DFT results

## Pt(111) with a terrace F density of 3.7 per nm², etch step *PtF4 + *F → PtF5(g) (the Pt is an adatom, and takes F from the terrace), 1.07 nm² supercell
RPBE//r2SCAN+rVV10 results
remark: not checked against measurements; its electronic state is in doubt; other bonds change too; the open-shell product is less sure
overall energy barrier, desorption included (largest energy rise from any state to any later state): 1.80 eV

## an isolated pair of neutral La and Lu atoms, lowest electronic state found, spin-unrestricted
scalar-relativistic r2SCAN results
net number of unpaired electrons at 1.1 Å: 2
net number of unpaired electrons at 1.2 Å: 2
net number of unpaired electrons at 1.3 Å: 4
net number of unpaired electrons at 1.4 Å: 4
net number of unpaired electrons at 1.5 Å: 4
net number of unpaired electrons at 1.6 Å: 4

## Fe on W's site beside a vacancy of Se in free-standing monolayer 2H-WSe2
rev-vdW-DF2 results
remark: its spin or shape changed in this method; not checked against measurements
complex binding energy for neutral defects (energy released on pairing): 1.08 eV

## interstitial Al in amorphous HfO2, in charge state +3, mean value across supercells
r2SCAN results
remark: a learned potential made the glass
Bader charge of Al at the highest-energy point of the migration path: 2.56 e
net spin moment at the transition state of migration: 0 μB
minimum Al–neighbour separation at the saddle point of the migration path: 1.75 Å
strain energy of the glass at the transition state of migration: 7.00 eV

## amorphous HfO2 with 6.7 OH per nm², reaction O-H* + HfCl4 → O-HfCl3* + HCl at a full inhibitor layer of trimethoxy(propyl)silane (bound by Si(nPr)(OMe)3 + H* → SiC5H13O2* + CH4O; 2.5 per nm²), less one molecule per cell,, 1.19 nm² cell, gas at 10 Pa
transition-state theory on r2SCAN+rVV10 results
remark: not checked against measurements; one patch of a glass that a learned potential made; with estimated vibrations
Arrhenius activation energy at 250 °C, relative to the adsorbed state: 0.67 eV
lg(A/s⁻¹) for the forward reaction of the adsorbed reactant, T = 250 °C: 13.1
log10 k_fwd (k_fwd in s⁻¹, adsorbed reactant) at 250 °C: 6.6
log10 k_r (reverse reaction, k_r in s⁻¹) at 250 °C: 8.1
−k_B d ln k_des/d(1/T) of the gaseous product at 250 °C: 0.34 eV
log₁₀ of the Arrhenius prefactor for desorption of the gaseous reaction product, in s⁻¹, at 250 °C: 14.2

## gaseous CCl2I2, name: dichlorodiiodomethane
ωB97M-V//ωB97X-D3(BJ) results
weight of I-centered 5p orbitals in the vertical-ionization hole orbital: 98 %
RMS radius of the orbital vacated by vertical ionization: 2.3 Å

## zircon-type HfO4Si, Mo atom occupying a Si lattice site
r2SCAN results
Bader charge of the Mo atom in charge state +2: 2.77 e
Bader charge of the Mo atom in charge state +1: 2.47 e
Bader charge of the Mo atom in charge state 0: 2.18 e
Bader charge of the Mo atom in charge state -1: 1.82 e
Bader charge of the Mo atom in charge state -3: 1.35 e
Bader charge of the Mo atom in charge state -4: 1.14 e

## dehydrated a-SiO2 (strained, exposed Si sites, 1.4 free OH nm⁻²), C atom (in C5H7O2; bonded to 3 H and C; C-C 1.48 Å) of reacted acetylacetone (enol) (split into C5H7O2 (on Si) and H (on O)), adsorption density 0.69 nm⁻²
r2SCAN ΔSCF on r2SCAN+rVV10 geometries results
remark: its lab check passed, but had no case like this; one small patch, and a learned potential made the glass; the surface is metastable, as it has a lower form; other products may be lower
C 1s binding energy (referenced to the vacuum level of the adsorbate-free surface, calibrated to one measured line): 291.80 eV

## free-standing (210) slab of antipolar orthorhombic (Pbca) ZrO2 with 8 cation layers, 10.1 x 5.3 x 5.1 Å reference cell for hkl, uncovered surfaces
r2SCAN+rVV10 results
remark: not checked against measurements
mean cation Bader charge Q_B in cation layer 1 from the surface, averaged over the upper and lower faces: 2.59 e
mean cation Bader charge Q_B in cation layer 2 from the surface, averaged over the upper and lower faces: 2.66 e
mean cation Bader charge Q_B in cation layer 3 from the surface, averaged over the upper and lower faces: 2.68 e
mean cation Bader charge Q_B in cation layer 4 from the surface, averaged over the upper and lower faces: 2.68 e

## gaseous W(NH3), name: amminetungsten
ωB97M-V//ωB97X-D3(BJ) results
E(cation//cation) − E(cation//neutral): -0.02 eV

## PF3 adsorbed on Rh(211)
rev-vdW-DF2 results
ΔZPE of adsorption: 0.05 eV
Bader net charge Q_ads: 0.04 e
work function change upon adsorption at one adsorbate per 1.07 nm²: 0.27 eV
upper end of the adsorbate's harmonic vibrational spectrum: 823 1/cm

## a free-standing (101) film of 6 cation layers cut from tetragonal (P42/nmc) ZrO2, indexed on a 3.6 × 3.6 × 5.2 Å cell, bare, doped with 1 Si for Zr per 45 Å² cell, dopants in the middle layers
r2SCAN+rVV10 results
remark: not checked against measurements
average effective coordination number of Si: 4.0
mean Si bond distance: 1.687 Å
average Bader charge of Si: 3.20 e
avg. bond-vector change (far from dopants): 0.11 Å

## β-N4Si3 (P63/m, #176), P atom occupying a Si lattice site complexed with an interstitial O atom, charge 0, spin 1/2, about Cs symmetry, nucleus: P with 1 O at 1.49 Å and 3 N at 1.66 to 1.69 Å, part of the defect, 3.0 Å from the atom with the most spin
PBEsol on HSE06 geometries results
local spin population from Voronoi analysis: -0.001 electrons

## the reaction SiI2* → SiI* + I* on Si-terminated TiSi(210) (axes b < c < a)
rev-vdW-DF2 results
stretched Si-I bond length in the TS geometry (bond breaking): 3.41 Å
transition-state imaginary-mode wavenumber with immobile slab atoms, sign dropped: 84 1/cm
Bader charge on the adsorbate in the transition state (net): -0.71 e
zero-point vibrational energy correction to the forward reaction barrier: -0.01 eV

## dissociation of adsorbed AlF3 into adsorbed AlF2 and F on Mo(110)
r2SCAN+rVV10//rev-vdW-DF2 results
remark: this method puts whole depositions too far uphill
ΔE_rxn (species adsorbed separately): 0.45 eV

## In3AlAs4 (P-43m), Ru on Al's site, an ordered alloy
r2SCAN+rVV10 with HSE06 band edges results
remark: spin-orbit coupling matters here, and is left out; less sure for a partly filled d or f shell
charge-state transition level (0/+) referenced to the VBM: 0.81 eV
charge-state transition level (0/+) under the CBM: 0.22 eV

## trigonal Al3Cu2 (P-3m1, #164), Al self-interstitial
LAK + defect scattering theory results
remark: not checked against measurements
direction-averaged residual resistivity per atomic percent in the dilute limit: 7.41 μΩ cm per at.%

## AlN(0001) with 0.75 ML NH2 + 0.25 ML NH3 on the surface Al atoms, reaction BuPO3H2 → PC4H10O3* + H* (BuPO3H2 = butylphosphonic acid), in-plane cell area 1.00 nm², pressure of the gas 10 Pa
transition-state theory on HSE06-D3(BJ)//r2SCAN+rVV10 results
remark: r2SCAN+rVV10 missed its lab check on sticking probabilities; no saddle was found; the polar slab has an unscreened field
log10 of the one-way (forward) rate per site in s⁻¹ at 250 °C, with no reverse reaction: 4.3

## H/ML-MoS2 at 11.5 H per nm², 1.40 nm² supercell
r2SCAN+rVV10 results
remark: a rebuilt layer, which a real surface needn't reach; from a provisional projection
mean ICOHP per H–S bond, added H with 1 S neighbours: -6.47 eV
average covalent bond order ICOBI between H and S for newly added H bonded to 1 S: 0.80

## substitution of C7H5O2⁻ for H2O in aqueous [Ga(H2O)6]³⁺ to form [Ga(C7H5O2)(H2O)5]²⁺, ligand, in any protonation state: benzoate
ωB97M-V/SMD//B3LYP-D4 with no outer waters results
remark: this method missed its lab check; the method's mean absolute error on like measurements is 8.1 log units
common logarithm of the equilibrium binding constant at 25 °C: 13.5
Δ_rG⦵(25 °C): -77.2 kJ mol⁻¹

## gaseous Ti(iBu)4
PBE0-D3(BJ) results
dipole moment: 0.16 D
ε_HOMO: -6.85 eV
computed ΔE_HOMO-LUMO: 5.74 eV
zero-point energy (ZPE): 1259.6 kJ mol⁻¹
standard molar entropy at 298 K: 716 J/(mol K)
wavenumber of the strongest IR-active mode in the harmonic approximation: 3114 1/cm

## theta-Al2O3, aluminum–oxygen divacancy, ground-state structure at each charge state q
HSE06 results
remark: the supercell may bias an open shell's anisotropy; not checked against measurements
hydrostatic strain-induced shift in formation energy for charge state q = 0 at ΔV/V = -1.5%: -72 meV
hydrostatic strain-induced shift in formation energy for charge state q = 0 at ΔV/V = +1.5%: 54 meV
ΔE_form (-2% biaxial strain, (001) plane, q = 0): -336 meV
ΔE_form (+2% biaxial strain, (001) plane, q = 0): 279 meV
change in defect formation energy at -1% strain under uniaxial stress along [100], charge state 0: -40 meV
change in defect formation energy at +1% strain under uniaxial stress along [100], charge state 0: 42 meV

## neutral Co atom interacting with a neutral Au atom in vacuum, Co → Au (at rest), vs. E_lab, classical scattering on the repulsive part of V(r), lowest state found
scalar-relativistic r2SCAN results
remark: not checked against measurements
S_n at 130 eV: 202 eV Å²
S_n at 390 eV: 389 eV Å²
S_n at 1299 eV: 742 eV Å²
S_n at 3898 eV: 1250 eV Å²

## Ta in place of one Si atom in the top plane of the Si-terminated TaSi2(10-12) surface
RPBE on rescaled rev-vdW-DF2 geometries results
remark: the same calculation in rev-vdW-DF2 missed its lab check on pure metals
substitution energy of Ta for Si relative to bulk Ta and bulk Si: 2.09 eV
segregation energy relative to the equivalent site 4.2 Å below the surface (negative if this site is favored): 0.32 eV